DFT results

crystal	space group	system	functional	remark	surface energy γ [J/m2]
Ba6Ca6Mg(CO3)13 (12-32) surface	R3, rhombohedral	-	DFT-r2SCAN	perhaps lowered by a distortion	0.70
TaPd3	P63/mmc	(10-10) surface	DFT (LDA)	-	2.17
Ni2IrPt (102) surface	P4/mmm, tetragonal	-	DFT-r2SCAN	-	2.08
LiTa3Os4 (112) surface	I41/amd, tetragonal	-	DFT-r2SCAN	-	3.32
Ru3IrGaGe3 (3-1-21) surface	R3, rhombohedral	-	DFT-r2SCAN	-	1.80
NaNbTe2	P63/mmc	(10-13) surface	DFT-r2SCAN	perhaps lowered by a distortion	0.53
W2Tc3 (210) surface	P42/mnm, tetragonal	-	DFT-r2SCAN	-	3.22
La3Sc5O12 (100) surface	Ia-3d, cubic	-	DFT-r2SCAN	may be polar	1.54
Ca4AuSb2	I-42d	(100) surface	DFT-r2SCAN	perhaps lowered by a distortion	0.57
Mg10Sb2Te7 (11-20) surface	R-3m, rhombohedral	-	r²SCAN+rVV10	-	0.58
Bi3B4Br5 (001) surface	P1, triclinic	-	r²SCAN+rVV10	may be polar	0.29
YThN2	R-3m	(10-17) surface	r²SCAN+rVV10	-	1.60
Sm2O3	P-3m1	(01-11) surface	DFT-r2SCAN	-	0.97
Th3Pd3Sb4 (321) surface	I-43d, cubic	-	DFT-r2SCAN	may be polar	1.30
TlY2Cl7 (10-2) surface	P21/c, monoclinic	-	r²SCAN+rVV10	-	0.27
Hf13C8P3S3 (0001) surface	P3m1, trigonal	-	DFT-r2SCAN	-	0.04
Gd4IrTe3 (01-18) surface	R-3m, rhombohedral	-	r²SCAN+rVV10	-	0.75
Sr3FeGaO6	Cmmm	(111) surface	r²SCAN+U	-	0.92
Na2MgO2 (013) surface	Immm, orthorhombic	-	DFT-r2SCAN	-	0.57
CsBa3Mg7Al9N16 (3-10) surface	P1, triclinic	-	DFT-r2SCAN	-	1.12
AgAl3Sb2Te2 (001) surface	P-4m2, tetragonal	-	r²SCAN+rVV10	may be polar	0.92
CaY4W2O12 (001) surface	C2/m, monoclinic	-	DFT-r2SCAN	-	1.30
Zr2WOs3	R-3m	(10-17) surface	DFT-r2SCAN	-	2.87
Nb3IrAl2 (10-11) surface	P6/mmm, hexagonal	-	DFT-r2SCAN	-	2.33
Ga6Te5Se	P-62m	(10-13) surface	r²SCAN+rVV10	-	0.59
Mn4FeGe3	P-31m	(0001) surface	DFT-r2SCAN	-	1.27
BaB2O4	R-3	(0001) surface	DFT-r2SCAN	-	0.48
Li2CaMgAl2N4 (102) surface	P21, monoclinic	-	DFT-r2SCAN	-	1.17
Bi6ThTcO8(NO3)8 (010) surface	Cm, monoclinic	-	r²SCAN+rVV10	perhaps lowered by a distortion	0.49
L10 PdZn (101) surface	P4/mmm, tetragonal	-	DFT-r2SCAN	-	1.34
Li3VO4 (111) surface	P-43m, cubic	-	r²SCAN+rVV10	-	0.91
Ti5Si (11-20) surface	R32, rhombohedral	-	DFT-r2SCAN	-	2.14